Formula, Space group, Case, Method, "Superconducting temperature by anisotropic Eliashberg theory in r2SCAN, with any correction for spin-orbit coupling [K]"
tetragonal ZrIn, No. 123, -, anisotropic Eliashberg theory in r2SCAN, 0.2
orthorhombic TbCoSi2, No. 63, -, anisotropic Eliashberg theory in r2SCAN, 1.2
tetragonal Li3TiIn4, No. 123, -, anisotropic Eliashberg theory in r2SCAN, 1.1
Y4P3Se, I4/mmm, -, anisotropic Eliashberg theory in r2SCAN, 0.0
Er3CuAl3Si2, P-62m, -, anisotropic Eliashberg theory in r2SCAN, 0.4
tetragonal Zr4CuGe, No. 124, spin-orbit: if heavy, anisotropic Eliashberg theory in r2SCAN, 8.4
orthorhombic ZrCu7Al5, No. 44, -, anisotropic Eliashberg theory in r2SCAN, 0.0
tetragonal Mg8In, No. 139, -, anisotropic Eliashberg theory in r2SCAN, 0.0
MgAg2Cd, Fm-3m, -, anisotropic Eliashberg theory in r2SCAN, 0.0
Sc2RuIn, Fm-3m, spin-orbit: if heavy, anisotropic Eliashberg theory in r2SCAN, 0.0
Ti2GeN, P63/mmc, -, anisotropic Eliashberg theory in r2SCAN, 1.8
Ti4ON3, Pm-3m, -, anisotropic Eliashberg theory in r2SCAN, 23.5
hexagonal LaNi2Al3, No. 191, spin-orbit: if heavy, anisotropic Eliashberg theory in r2SCAN, 2.3
TiNb4Mo3, Pmmm, -, anisotropic Eliashberg theory in r2SCAN, 5.1
monoclinic Ti5NbC5, No. 12, -, anisotropic Eliashberg theory in r2SCAN, 0.0
hexagonal AlTi3N2, No. 194, -, anisotropic Eliashberg theory in r2SCAN, 4.1
tetragonal SrPd2Ga2, No. 129, -, anisotropic Eliashberg theory in r2SCAN, 1.5
orthorhombic Nb8Fe, No. 69, -, anisotropic Eliashberg theory in r2SCAN, 5.1
orthorhombic ScRhGa3, No. 62, spin-orbit: if heavy, anisotropic Eliashberg theory in r2SCAN, 0.8
LiSc3S4, Cmmm, -, anisotropic Eliashberg theory in r2SCAN, 1.0
SrLa2Ga6, P6/mmm, -, anisotropic Eliashberg theory in r2SCAN, 2.7
La2Al2Ge3, R-3m, spin-orbit: if heavy, anisotropic Eliashberg theory in r2SCAN, 0.0
MgZr3N, Pm-3m, -, anisotropic Eliashberg theory in r2SCAN, 0.3
tetragonal Ti3Cu2, No. 139, -, anisotropic Eliashberg theory in r2SCAN, 23.2
orthorhombic Ni3RhZn4, No. 47, -, anisotropic Eliashberg theory in r2SCAN, 0.0
cubic Sc2N, No. 227, spin-orbit: if heavy, anisotropic Eliashberg theory in r2SCAN, 0.3
rhombohedral YB, No. 166, -, anisotropic Eliashberg theory in r2SCAN, 6.0
tetragonal Nb3Se2, No. 139, -, anisotropic Eliashberg theory in r2SCAN, 0.4
orthorhombic TiNbB2, No. 38, -, anisotropic Eliashberg theory in r2SCAN, 0.1
tetragonal Y2MgNi2, No. 127, spin-orbit: if heavy, anisotropic Eliashberg theory in r2SCAN, 0.4
cubic Co3NiSi8, No. 221, -, anisotropic Eliashberg theory in r2SCAN, 0.0
hexagonal Y5Ge3, No. 193, -, anisotropic Eliashberg theory in r2SCAN, 0.0